Formula, Symmetry, Case, Theory, Result, expt.
hcp Sc, "P6₃/mmc, #194", -, DFT-PBE, D_calc 3.036 g cm⁻³; mean nearest-neighbour (NN) spacing 3.213 Å; lattice parameter a 3.318 Å; length of lattice vector c 5.158 Å; Sc-site bond length averaged over the 12 nearest neighbours 3.265 Å, "density 2.989 g/cm³ (α, 273 K), a = 3.308, c = 5.265 Å (hexagonal)"
Ga₂AlP₃, "P6₃mc, #186", -, DFT-PBEsol, D_calc 3.547 g cm⁻³; mean nearest-neighbour (NN) spacing 2.357 Å; lattice parameter a 3.843 Å; length of lattice vector c 18.99 Å; P-site bond length averaged over the 4 nearest neighbours 2.360 Å, -
Y₂Sc₂AlN₅, "R3m, #160", -, DFT-PBE, D_calc 4.970 g cm⁻³; mean nearest-neighbour (NN) spacing 2.282 Å; lattice parameter a 3.263 Å; length of lattice vector c 39.65 Å; Al-site bond length averaged over the 6 nearest neighbours 2.192 Å, -
Hf₃InN₄, "Pm-3m, #221", -, DFT-PBE, D_calc 11.97 g cm⁻³; mean nearest-neighbour (NN) spacing 2.305 Å; lattice parameter a 4.609 Å; Hf-site bond length averaged over the 6 nearest neighbours 2.305 Å, -
CoGe, "P6₃/mmc, #194", -, DFT-PBEsol, D_calc 6.850 g cm⁻³; mean nearest-neighbour (NN) spacing 2.296 Å; lattice parameter a 4.005 Å; length of lattice vector c 4.592 Å; minimum nearest-neighbour distance for Co 2.296 Å, "CoGe (Ni3Sn4 type, C2/m): density 8.24 g/cm³ (pycnometric)"
Cd₂AsCl, "R3m, #160", -, PBE+D3(BJ), D_calc 4.766 g cm⁻³; mean nearest-neighbour (NN) spacing 2.615 Å; lattice parameter a 4.454 Å; length of lattice vector c 20.40 Å; Cl-site bond length averaged over the 4 nearest neighbours 2.842 Å, -
In2GaAs3, Imm2, -, DFT-r2SCAN, D_calc 5.479 g cm⁻³; mean nearest-neighbour (NN) spacing 2.520 Å; lattice parameter a 4.210 Å; lattice parameter b 12.64 Å; length of lattice vector c 5.971 Å; As-site bond length averaged over the 4 nearest neighbours 2.583 Å, -
vacancy-ordered double perovskite Rb₂SnBr₆, "Fm-3m, #225", (110) plane strained biaxially by +1.5%, DFT-PBEsol, D_calc 4.169 g cm⁻³; mean nearest-neighbour (NN) spacing 2.865 Å; shortest bond length from Rb to its first coordination sphere 3.725 Å; distance from rubidium to the furthest atom in its first coordination sphere 3.814 Å; (110) out-of-plane strain -0.884 %, -
Nb₂Ta₃, "I4/mmm, #139", -, DFT-r2SCAN, D_calc 13.41 g cm⁻³; mean nearest-neighbour (NN) spacing 2.858 Å; lattice parameter a 3.305 Å; length of lattice vector c 16.52 Å; Ta-site bond length averaged over the 8 nearest neighbours 2.866 Å, -
Si₃C, "P2₁/m, #11", -, DFT-r2SCAN, D_calc 2.588 g cm⁻³; mean nearest-neighbour (NN) spacing 2.017 Å; lattice parameter a 5.779 Å; lattice parameter b 3.576 Å; length of lattice vector c 5.979 Å; conventional unit cell angle β 90.86 degrees, -
NbSTe, "P-3m1, #164", -, PBE+D3(BJ), D_calc 6.414 g cm⁻³; mean nearest-neighbour (NN) spacing 2.563 Å; lattice parameter a 3.496 Å; length of lattice vector c 12.35 Å; Nb-site bond length averaged over the 6 nearest neighbours 2.627 Å, -
Co₂Pd₂Si₃Ge, "Pm, #6", -, DFT-PBE, D_calc 7.354 g cm⁻³; mean nearest-neighbour (NN) spacing 2.348 Å; lattice parameter a 5.447 Å; lattice parameter b 3.315 Å; length of lattice vector c 6.097 Å; conventional unit cell angle β 90.13 degrees, -